Computed values

Task: estimate the PBE0-D3(BJ) result for gaseous WOCl4(PH3).
Answer: dipole moment 3.85 D, HOMO energy -8.54 eV, calculated HOMO-LUMO gap 4.00 eV, zero-point energy 93.0 kJ/mol, standard entropy at 298 K 447 J/(mol K) and harmonic wavenumber of the strongest infrared band 368 cm-1